First-principles data

[GGA-PBEsol] rhombohedral LaY2AlO6 in R3: formation energy = -3.4 eV per atom
[MACE-MPA-0+D3(BJ) (machine-learned potential)] rhombohedral ordered Mg0.2Zn0.8O in R3m: shear modulus (Hill average) = 41.50 GPa, Young's modulus (Hill average) = 113.0 GPa, elastic constant C11 = 211.4 GPa, elastic constant C12 = 107.1 GPa, elastic constant C13 = 90.13 GPa, elastic constant C33 = 222.7 GPa
[GGA-PBEsol] rocksalt TbSe(110) slab, 4.1 Å film: spin polarisation near the Fermi level = -83.44 %, largest spin moment on one atom = 5.504 μB
[GGA-PBEsol] InSb, film, in (10-10) orientation,, about 12 Å thick, with As for the outermost Sb: calculated band gap = 0.5 eV
[GGA-PBE] CrCTe in Pmn21, (100) surface, 5.1 Å film: density of states within about 0.2 eV of the Fermi level = 0.372 states/eV per atom, spin polarisation near the Fermi level = 66.79 %, largest spin moment on one atom = 2.357 μB
[GGA-PBE] CrMnTe2 in P-3m1, (10-10) surface, 14.2 Å film: density of states within about 0.2 eV of the Fermi level = 0.546 states/eV per atom, spin polarisation near the Fermi level = -1.23 %, largest spin moment on one atom = 4.137 μB
[MACE-MPA-0+D3(BJ) (machine-learned potential)] HgMgSeTe in R3m, (11-20) surface, 9.0 Å film: surface energy = 0.3 J/m²
[GGA-PBEsol] triclinic SnSi2CGe2 in P1, N dopant on a C site (3-fold site), 1 in 6: density of states within about 0.4 eV of the Fermi level = 0.175 states/eV per atom
[optB88-vdW] hexagonal ordered GaSe0.5S0.5 in P-6m2, As dopant on a Se site, 1 in 8 (remark: doubtful: it includes the strain energy of another functional's geometry): substitution energy = 1.6 eV
[GGA-PBEsol] WTe2, Nb substituting for W in a sheet, 8.33% Nb: density of states within about 0.4 eV of the Fermi level = 0.240 states/eV per atom
[GGA-PBEsol] CoNi3 in I4/mmm, (100) surface, 6.9 Å film: net magnetic moment = 0.9 μB per atom
[PBE+D3(BJ)] hexagonal NbSSe in P63mc, isolated sheet, 2 layers (remark: doubtful): work function = 5.6 eV